Computed values

slab model of the orthorhombic Pca21 Hf0.5Zr0.5O2 (001) surface (free-standing, 6 cation layers), polarization along c, Hf and Zr on alternating planes, (1×2) surface cell of 53 Å² with 3 extra F⁻ on the positive side and 3 F on O sites on the negative side
functional: r2SCAN+rVV10
remark: not checked against measurements; includes the effect of the field from its faces' net charge; it may have no barrier to the lower form; only metastable
excess energy per surface area (mean of both faces, relative to the crystal and free HF and H2O at 0 K): 0.671 J/m²
energy relative to the bulk monoclinic (P21/c) phase and free HF and H2O at 0 K: 223.9 meV per cation
energy above the lowest structure found for this film: 6 meV per cation

free-standing (001) slab of tetragonal (P42/nmc) HfO2 with 8 cation layers, indices w.r.t. 3.6×3.6×5.2 Å cell, O swapped for 2 F on both sides, 2× per side per 25 Å²
functional: HSE06 on r2SCAN+rVV10 geometries
remark: not checked against measurements; the film left that phase as it relaxed, and what it became depends on the search
excess energy per surface area (mean of both faces, relative to the crystal and free HF and H2O at 0 K): -1.204 J/m²
energy relative to the bulk monoclinic (P21/c) phase and free HF and H2O at 0 K: -84.2 meV per cation
energy change from the bare film (per O replaced by 2 F, taking up HF and giving off H2O, negative if favorable): -2.012 eV
magnitude of the difference between its faces' vacuum levels: 0.00 eV

a free-standing (011) film of 8 cation layers cut from polar orthorhombic (Pca21) ZrO2, polar axis c, at -3% biaxial strain, bare, faces named by its polarization as cut
functional: HSE06 on r2SCAN+rVV10 geometries
remark: not checked against measurements; the film left that phase as it relaxed, and what it became depends on the search
excess energy per surface area (mean of both faces, relative to the equally strained crystal): 1.057 J/m²
energy relative to the bulk monoclinic (P21/c) phase without strain: 423.3 meV per cation
vacuum level at the polarization's positive face minus that at its negative face: 0.02 eV